We ran HISS on the La-decorated O vacancy (2 adjacent Hf replaced with 2 La) in the vicinity of the a-HfO2-on-a-In2O3 interface (0.0 angstroms inside the HfO2 (amorphous) from interface 1) (remark: one site in one model; the defect moves or rebonds away from this site; the same calculation in HSE06 missed its lab check) and found that its (+2/0) charge transition level above the VBM of amorphous In2O3 is 1.59 eV.